We ran RPBE on zirconium diboride (P6/mmm) (structure type AlB2, shear plane (11-20), shear direction [0001], other σij = 0) and found that its shear force per unit deformed area at 1.4% shear strain is 3.38 GPa, its shear force per unit deformed area at 3.5% shear strain is 8.41 GPa, its shear force per unit deformed area at 7% shear strain is 16.5 GPa, its shear force per unit deformed area at 10.5% shear strain is 24.1 GPa, its shear force per unit deformed area at 14% shear strain is 30.9 GPa and its shear force per unit deformed area at 17.5% shear strain is 36.8 GPa.
When tantalum nitride (P-6m2) (structure type WC, shear plane (11-22), shear direction [-1-123], other σij = 0) is calculated with r2SCAN, the shear force per unit deformed area at 21% shear strain is 65.2 GPa, the shear force per unit deformed area at 24.5% shear strain is 72.3 GPa, the shear force per unit deformed area at 28% shear strain is 74.7 GPa, the shear force per unit deformed area at 29.8% shear strain is 73.5 GPa and the shear force per unit deformed area at 31.5% shear strain is 69.2 GPa.
We ran PBEsol on gallium nitride (P63mc) (B4 structure, fully relaxed (pure) shear in the (10-10)[0001] system) and found that its shear force per unit deformed area at 1.4% shear strain is 1.28 GPa, its shear force per unit deformed area at 3.5% shear strain is 3.19 GPa, its shear force per unit deformed area at 7% shear strain is 6.35 GPa, its shear force per unit deformed area at 10.5% shear strain is 9.47 GPa, its shear force per unit deformed area at 14% shear strain is 12.5 GPa and its shear force per unit deformed area at 17.5% shear strain is 15.4 GPa.
We ran RPBE on nickel monoaluminide (Pm-3m) ((123)[-1-11] shear loading, all other σij = 0) and found that its shear force per unit deformed area at 42% shear strain is 7.28 GPa and its shear force per unit deformed area at 45.5% shear strain is 7.07 GPa.